Task: estimate the DFT-PBEsol result for trigonal Hf5NbC3 (space group P31m, #157).
Answer: average DOS within approximately ±0.4 eV of the Fermi level 0.741 states/eV per atom, arithmetic mean of the Voigt and Reuss shear moduli 52.51 GPa, Young's modulus (Voigt–Reuss–Hill average) 141.1 GPa, highest Γ-point phonon frequency of the simulation cell 622.6 cm-1, ΔH_mix relative to Nb2C (P-3m1) and Hf2C (P-3m1) 11.45 meV atom⁻¹ and Poisson's ratio (Hill) 0.343

Q: What does DFT (LDA) give for germanium incorporated on the gallium sublattice in hexagonal MgGa (space group P-6m2, #187) (1 in every 18 substituted) (remark: doubtful)?
A: The average DOS within approximately ±0.4 eV of the Fermi level is 0.343 states/eV per atom.

Task: estimate the DFT-PBEsol result for Te substituting for Cl in Sr2CuO2Cl2 (space group I4/mmm) (1 in 10) (remark: doubtful).
Answer: average DOS within approximately ±0.4 eV of the Fermi level 0.204 states/eV per atom

Q: What does r2SCAN+SOC give for a neutral arsenic-on-scandium antisite (next to 2 As, 1 S and 3 Te) in rhombohedral Sc8As3Te4S (space group R-3m, #166) (32 atoms/cell)?
A: The average DOS within approximately ±0.4 eV of the Fermi level is 0.428 states/eV per atom.

Q: What does DFT (r2SCAN) give for a neutral copper-on-iridium antisite in cubic NbIrCu4 (space group F-43m, #216) (24 atoms/cell)?
A: The average DOS within approximately ±0.4 eV of the Fermi level is 0.415 states/eV per atom.

Q: What does HSE12s give for Ni6AuAg3In2 (space group P3m1)?
A: The average DOS within approximately ±0.4 eV of the Fermi level is 0.443 states/eV per atom.

Q: What does hybrid DFT (HSE06) give for cubic U3ReO12 (space group Im-3m, #229) (remark: doubtful)?
A: The average DOS within approximately ±0.4 eV of the Fermi level is 0.214 states/eV per atom and the spin polarisation in the vicinity of the Fermi level is 84.59 %.

Q: What does hybrid DFT (HSE06) give for iridium incorporated on the platinum sublattice (site 5 of 6) in monoclinic Pt6Pd4Si5 (space group C2, #5) (1 in every 12 substituted)?
A: The average DOS within approximately ±0.4 eV of the Fermi level is 0.294 states/eV per atom.

Task: estimate the DFT-PBEsol result for a neutral C interstitial in Co8Ni (space group I4/mmm) (27-atom cell).
Answer: average DOS within approximately ±0.4 eV of the Fermi level 1.095 states/eV per atom, spin polarisation in the vicinity of the Fermi level -55.28 %, total magnetization of the cell 38.02 Bohr magnetons and largest single-site spin moment (m_max) 1.749 Bohr magnetons

Task: estimate the HSE12 result for a neutral vacant tungsten site (site 2 of 3) in orthorhombic TaW3S2Se6 (space group Pmm2, #25) (24 atoms/cell).
Answer: average DOS within approximately ±0.4 eV of the Fermi level 0.176 states/eV per atom

Task: estimate the rev-vdW-DF2 result for a neutral N interstitial in Hf2V3Co (space group R-3m) (24-atom cell).
Answer: average DOS within approximately ±0.4 eV of the Fermi level 1.050 states/eV per atom

Q: What does BEEF-vdW give for the neutral yttrium self-interstitial in tetragonal Y2RuPt3Ga4 (space group P-4m2, #115) (30 atoms/cell)?
A: The average DOS within approximately ±0.4 eV of the Fermi level is 0.457 states/eV per atom.

Task: estimate the HSEsol result for monoclinic Nb3MoCo8 (space group Cm, #8).
Answer: average DOS within approximately ±0.4 eV of the Fermi level 0.887 states/eV per atom

Task: estimate the DFT-PBEsol result for a neutral vacant iron site (next to 4 Fe, 3 Ga and 1 Ir) in rhombohedral Fe6IrGa (space group R-3m, #166) (32 atoms/cell).
Answer: average DOS within approximately ±0.4 eV of the Fermi level 0.859 states/eV per atom, spin polarisation in the vicinity of the Fermi level -11.74 %, total magnetization of the cell 56.76 Bohr magnetons and largest single-site spin moment (m_max) 2.545 Bohr magnetons

Task: estimate the DFT-PBEsol result for Cr substituting for Cu in B2 PdCu (space group Pm-3m) (1 in 16) (remark: doubtful).
Answer: average DOS within approximately ±0.4 eV of the Fermi level 0.763 states/eV per atom

Task: estimate the BEEF-vdW result for trigonal NbPt3Ni8 (space group P3m1, #156).
Answer: average DOS within approximately ±0.4 eV of the Fermi level 1.276 states/eV per atom, spin polarisation in the vicinity of the Fermi level -33.76 % and largest single-site spin moment (m_max) 0.536 Bohr magnetons

Task: estimate the rev-vdW-DF2 result for Bi substituting for Hf (13-fold site) in Hf3Te2 (space group I4/mmm) (1 in 15).
Answer: average DOS within approximately ±0.4 eV of the Fermi level 0.556 states/eV per atom

Task: estimate the DFT (r2SCAN) result for a neutral vacant indium site (10-fold site) in hexagonal Ba3In5 (space group P63/mmc, #194) (32 atoms/cell).
Answer: average DOS within approximately ±0.4 eV of the Fermi level 0.531 states/eV per atom

Task: estimate the DFT-PBEsol result for monoclinic AuAgGe4P4 (space group P2/c, #13).
Answer: average DOS within approximately ±0.4 eV of the Fermi level 0.317 states/eV per atom

Task: estimate the hybrid DFT (HSE06) result for orthorhombic MnFeB2 (space group Amm2, #38).
Answer: average DOS within approximately ±0.4 eV of the Fermi level 0.200 states/eV per atom, spin polarisation in the vicinity of the Fermi level -5.87 % and largest single-site spin moment (m_max) 2.988 Bohr magnetons

Task: estimate the DFT (r2SCAN) result for chromium gallium carbide MAX phase (space group P63/mmc, #194).
Answer: average DOS within approximately ±0.4 eV of the Fermi level 0.821 states/eV per atom

Q: What does DFT (LDA) give for tungsten incorporated on the gold sublattice in δ-AuSn (1 in every 16 substituted)?
A: The average DOS within approximately ±0.4 eV of the Fermi level is 0.444 states/eV per atom.

Q: What does DFT-PBEsol give for Bi substituting for Sn in Ta3Sn (space group Pm-3n) (12.5% Bi)?
A: The average DOS within approximately ±0.4 eV of the Fermi level is 0.945 states/eV per atom.

Task: estimate the DFT-PBEsol result for a neutral zinc-on-scandium antisite in B2 ScZn (space group Pm-3m, #221) (32 atoms/cell).
Answer: average DOS within approximately ±0.4 eV of the Fermi level 0.823 states/eV per atom

Task: estimate the DFT (r2SCAN) result for a neutral vacant molybdenum site (site 3 of 4) in orthorhombic Mo5Cr3N8 (space group Pmm2, #25) (32 atoms/cell).
Answer: average DOS within approximately ±0.4 eV of the Fermi level 0.476 states/eV per atom

Task: estimate the DFT (r2SCAN) result for Li substituting for Ag in LaYAgZn (space group F-43m) (1 in 8).
Answer: average DOS within approximately ±0.4 eV of the Fermi level 0.896 states/eV per atom

Q: What does HSEsol give for Cu3Au-type Pt3In?
A: The average DOS within approximately ±0.4 eV of the Fermi level is 0.552 states/eV per atom.

Task: estimate the hybrid DFT (HSE06) result for Mn substituting for Fe in WFe4Zn (space group F-43m) (1 in 16).
Answer: average DOS within approximately ±0.4 eV of the Fermi level 0.446 states/eV per atom, spin polarisation in the vicinity of the Fermi level -5.81 %, total magnetization of the cell 33.89 Bohr magnetons and largest single-site spin moment (m_max) 3.126 Bohr magnetons

Task: estimate the DFT (LDA) result for AlB2-type vanadium diboride.
Answer: average DOS within approximately ±0.4 eV of the Fermi level 0.410 states/eV per atom

Q: What does MS0 give for indium incorporated on the platinum sublattice in L1₁-ordered PtCu (1 in every 16 substituted)?
A: The average DOS within approximately ±0.4 eV of the Fermi level is 0.519 states/eV per atom.

Task: estimate the DFT (r2SCAN) result for Au substituting for Pd (site 1 of 3) in PtPd5Ag4 (space group P4/mmm) (1 in 20) (remark: doubtful: a missing or small moment may come from starting with too little spin, or none).
Answer: average DOS within approximately ±0.4 eV of the Fermi level 0.726 states/eV per atom

Task: estimate the DFT-PBEsol result for trigonal Nb10Ga6C (space group P-31m, #162).
Answer: average DOS within approximately ±0.4 eV of the Fermi level 0.557 states/eV per atom